First-principles data

When TiVFe₂ (P4/mmm, tetragonal) (+3.6% axial strain in the [001] direction) is calculated with LDA, the electronic density of states near the Fermi level (within about 0.2 eV) is 1.106 states/eV per atom, the average band velocity magnitude at E_F is 2.169 10⁵ m/s, the DOS spin polarization near E_F is 26.00 % and the max. atomic spin moment m_s is 0.307 μ_B. When Zr₂TiNbC₂Si₂ (Pmm2, orthorhombic) ((010) in-plane biaxial strain of +0.8%) is calculated with r²SCAN, the electronic density of states near the Fermi level (within about 0.2 eV) is 0.481 states/eV per atom, the energy difference ΔE with respect to the unstrained lattice is 1.805 meV atom⁻¹ and the ⟨σ_∥⟩ (tension positive) is 2.336 GPa.